Computed values

Hf$_{4}$Zn$_{2}$C$_{3}$ [R$\bar{3}$m, rhombohedral] by PBEsol -> volume 14.2 Å³/atom
Si(SO$_{4}$)$_{2}$ [P$\bar{4}$, tetragonal] by r²SCAN+D4 -> enthalpy of formation -1.65 eV per atom
sodium lutetium sulfide (NaLuS$_{2}$) [R$\bar{3}$m, rhombohedral] by r2SCAN -> magnetization M 0.00 μB per atom
Hf3Nb3Sn2 [R32] by r2SCAN -> magnetization M 0.00 μB per atom